WC gives Ti3CrN4 (Pm-3m) (remark: doubtful: it includes the strain energy of another functional's geometry) a mixing enthalpy with respect to Fm-3m TiN and Fm-3m CrN of -30.25 meV per atom.